DFT results

1. reaction CoH(PF3)4(g) + 7/6 (CH3)2NNH2(g) → Co(s) + 4 PF3(g) + HCN(g) + 4/3 CH4(g) + 4/3 NH3(g): r2SCAN+rVV10//rev-vdW-DF2 (remark: this method missed its lab check, putting depositions too far uphill) electronic energy change of the reaction, ΔE 2.06 eV, reaction Gibbs energy at 200 °C with all gaseous species at partial pressures of 1 bar -2.47 eV, reaction Gibbs energy at 300 °C with all gaseous species at partial pressures of 1 bar -3.33 eV, reaction Gibbs energy at 400 °C with all gaseous species at partial pressures of 1 bar -4.17 eV
2. reaction Ru(C6H6)(chd)(g) + 17/2 CH3OH(g) → Ru(s) + 17/2 CO(g) + 12 CH4(g), chd: 1,3-cyclohexadiene: r2SCAN+rVV10//rev-vdW-DF2 (remark: this method missed its lab check, putting depositions too far uphill) electronic energy change of the reaction, ΔE -0.19 eV, reaction Gibbs energy at 200 °C with all gaseous species at partial pressures of 1 bar -8.82 eV, reaction Gibbs energy at 300 °C with all gaseous species at partial pressures of 1 bar -10.36 eV, reaction Gibbs energy at 400 °C with all gaseous species at partial pressures of 1 bar -11.88 eV
3. overall reaction Co(CO)₄ (g) + 2SiH₃Cl (g) → CoSi (s) + SiCl₂ (g) + 4CO (g) + 3H₂ (g): rev-vdW-DF2 (remark: this method missed its lab check, putting depositions too far uphill) electronic energy change of the reaction, ΔE 2.28 eV, reaction Gibbs energy at 200 °C with all gaseous species at partial pressures of 1 bar -0.99 eV, reaction Gibbs energy at 300 °C with all gaseous species at partial pressures of 1 bar -1.60 eV, reaction Gibbs energy at 400 °C with all gaseous species at partial pressures of 1 bar -2.21 eV
4. reaction 5/3 AlH3(N(CH3)3)(g) + WCl5(g) → W(s) + 5/3 AlCl3(g) + 5/3 N(CH3)3(g) + 5/2 H2(g): r2SCAN+rVV10//rev-vdW-DF2 (remark: this method missed its lab check, putting depositions too far uphill) electronic energy change of the reaction, ΔE -4.39 eV, reaction Gibbs energy at 200 °C with all gaseous species at partial pressures of 1 bar -6.36 eV, reaction Gibbs energy at 300 °C with all gaseous species at partial pressures of 1 bar -6.74 eV, reaction Gibbs energy at 400 °C with all gaseous species at partial pressures of 1 bar -7.13 eV
5. reaction 1/2 Al(C2H5)3(g) + 1/2 [Cu(Me-amd)]2(g) → Cu(s) + 1/2 Al(Me-amd)(C2H5)2(g) + 1/2 HMe-amd(g) + 1/2 C2H4(g), HMe-amd: N,N'-dimethylacetamidine, Me-amd: N,N'-dimethylacetamidinate: optB88-vdW//rev-vdW-DF2 (remark: this method missed its lab check, putting depositions too far uphill) electronic energy change of the reaction, ΔE -0.90 eV, reaction Gibbs energy at 200 °C with all gaseous species at partial pressures of 1 bar -1.33 eV, reaction Gibbs energy at 300 °C with all gaseous species at partial pressures of 1 bar -1.42 eV, reaction Gibbs energy at 400 °C with all gaseous species at partial pressures of 1 bar -1.50 eV
6. the reaction 2 Ni(dmap)2(g) + 9/2 [AlH(CH3)2]2(g) → Ni2Al3(s) + 6 Al(CH3)3(g) + 4 CH3N(CH3)CH2C(CH3)O(g) + 13/2 H2(g), dmap: 1-dimethylamino-2-propoxide: optB88-vdW//rev-vdW-DF2 (remark: this method missed its lab check, putting depositions too far uphill) electronic energy change of the reaction, ΔE 2.53 eV, reaction Gibbs energy at 200 °C with all gaseous species at partial pressures of 1 bar -6.22 eV, reaction Gibbs energy at 300 °C with all gaseous species at partial pressures of 1 bar -7.83 eV, reaction Gibbs energy at 400 °C with all gaseous species at partial pressures of 1 bar -9.44 eV
7. the reaction CoH(PF3)4(g) + 2 SiH3N(CH3)2(g) → CoSi2(s) + 2 HN(CH3)2(g) + 4 PF3(g) + 5/2 H2(g): optB88-vdW//rev-vdW-DF2 (remark: this method missed its lab check, putting depositions too far uphill) electronic energy change of the reaction, ΔE 1.17 eV, reaction Gibbs energy at 200 °C with all gaseous species at partial pressures of 1 bar -2.68 eV, reaction Gibbs energy at 300 °C with all gaseous species at partial pressures of 1 bar -3.43 eV, reaction Gibbs energy at 400 °C with all gaseous species at partial pressures of 1 bar -4.17 eV
8. reaction 1/14 Mo5Si3(s) + SiH2I2(g) → 5/14 MoSi2(s) + 1/2 SiI4(g) + H2(g): rev-vdW-DF2 (remark: not checked against measurements) electronic energy change of the reaction, ΔE -0.38 eV, reaction Gibbs energy at 200 °C with all gaseous species at partial pressures of 1 bar -0.55 eV, reaction Gibbs energy at 300 °C with all gaseous species at partial pressures of 1 bar -0.57 eV, reaction Gibbs energy at 400 °C with all gaseous species at partial pressures of 1 bar -0.60 eV
9. reaction 1/2 Al(CH3)3(g) + NiCl2(g) → Ni(s) + 1/2 Al(CH3)Cl2(g) + CH3Cl(g): optB88-vdW//rev-vdW-DF2 (remark: this method missed its lab check, putting depositions too far uphill) electronic energy change of the reaction, ΔE -2.25 eV, reaction Gibbs energy at 200 °C with all gaseous species at partial pressures of 1 bar -1.99 eV, reaction Gibbs energy at 300 °C with all gaseous species at partial pressures of 1 bar -1.94 eV, reaction Gibbs energy at 400 °C with all gaseous species at partial pressures of 1 bar -1.89 eV
10. reaction Ir(CH2CHCH2)(CO)3(g) → Ir(s) + 3/2 C2H2(g) + 3 CO(g) + H2(g): optB88-vdW//rev-vdW-DF2 (remark: this method missed its lab check, putting depositions too far uphill) electronic energy change of the reaction, ΔE 5.16 eV, reaction Gibbs energy at 200 °C with all gaseous species at partial pressures of 1 bar 1.66 eV, reaction Gibbs energy at 300 °C with all gaseous species at partial pressures of 1 bar 1.04 eV, reaction Gibbs energy at 400 °C with all gaseous species at partial pressures of 1 bar 0.41 eV
11. reaction Pt(CH3)2(cod)(g) + 10 (CH3)2NNH2(g) → Pt(s) + 10 CH3NCH2(g) + 10 HCN(g) + 19 H2(g), cod: 1,5-cyclooctadiene: rev-vdW-DF2 (remark: this method missed its lab check, putting depositions too far uphill) electronic energy change of the reaction, ΔE 19.34 eV, reaction Gibbs energy at 200 °C with all gaseous species at partial pressures of 1 bar -5.30 eV, reaction Gibbs energy at 300 °C with all gaseous species at partial pressures of 1 bar -9.32 eV, reaction Gibbs energy at 400 °C with all gaseous species at partial pressures of 1 bar -13.41 eV
12. reaction Ni(iPr-dad)2(g) + Al(CH3)3(g) + 3/2 H2(g) → NiAl(s) + 2 iPr-dad(g) + 3 CH4(g), iPr-dad: 1,4-diisopropyl-1,4-diazabutadiene: RPBE//rev-vdW-DF2 (remark: this method missed its lab check, putting depositions too far uphill) electronic energy change of the reaction, ΔE -3.68 eV, reaction Gibbs energy at 200 °C with all gaseous species at partial pressures of 1 bar -4.57 eV, reaction Gibbs energy at 300 °C with all gaseous species at partial pressures of 1 bar -4.80 eV, reaction Gibbs energy at 400 °C with all gaseous species at partial pressures of 1 bar -5.01 eV
13. reaction 3 HfCpCl3(g) + 21/4 N2H4(g) → Hf3N4(s) + 3 CpH(g) + 3/2 H2(g) + 9/4 N2(g) + 9 HCl(g) + 2 NH3(g): RPBE//rev-vdW-DF2 (remark: this method missed its lab check, putting depositions too far uphill) electronic energy change of the reaction, ΔE 2.88 eV, reaction Gibbs energy at 200 °C with all gaseous species at partial pressures of 1 bar -4.55 eV, reaction Gibbs energy at 300 °C with all gaseous species at partial pressures of 1 bar -5.72 eV, reaction Gibbs energy at 400 °C with all gaseous species at partial pressures of 1 bar -6.91 eV
14. reaction 3 MoBr4(g) + 5 SiH3CH3(g) → Mo3Si(s) + 4 SiHBr3(g) + 11/2 H2(g) + 5 CH3(g): RPBE//rev-vdW-DF2 (remark: this method missed its lab check, putting depositions too far uphill) electronic energy change of the reaction, ΔE 3.90 eV, reaction Gibbs energy at 200 °C with all gaseous species at partial pressures of 1 bar -0.25 eV, reaction Gibbs energy at 300 °C with all gaseous species at partial pressures of 1 bar -0.97 eV, reaction Gibbs energy at 400 °C with all gaseous species at partial pressures of 1 bar -1.69 eV
15. the reaction 2 Ru(Me-amd)2(CO)2(g) + 3 SiH4(g) → Ru2Si3(s) + 4 CH3NCCH2(g) + 4 HCN(g) + 4 CO(g) + 12 H2(g), Me-amd: N,N'-dimethylacetamidinate: optB88-vdW//rev-vdW-DF2 (remark: this method missed its lab check, putting depositions too far uphill) electronic energy change of the reaction, ΔE 14.54 eV, reaction Gibbs energy at 200 °C with all gaseous species at partial pressures of 1 bar -0.32 eV, reaction Gibbs energy at 300 °C with all gaseous species at partial pressures of 1 bar -2.93 eV, reaction Gibbs energy at 400 °C with all gaseous species at partial pressures of 1 bar -5.56 eV
16. the reaction MoF6(g) + 7 Si2Cl6(g) → MoSi2(s) + 21/2 SiCl4(g) + 3/2 SiF4(g): r2SCAN+rVV10//rev-vdW-DF2 (remark: this method missed its lab check, putting depositions too far uphill) electronic energy change of the reaction, ΔE -9.07 eV, reaction Gibbs energy at 200 °C with all gaseous species at partial pressures of 1 bar -11.18 eV, reaction Gibbs energy at 300 °C with all gaseous species at partial pressures of 1 bar -11.57 eV, reaction Gibbs energy at 400 °C with all gaseous species at partial pressures of 1 bar -11.94 eV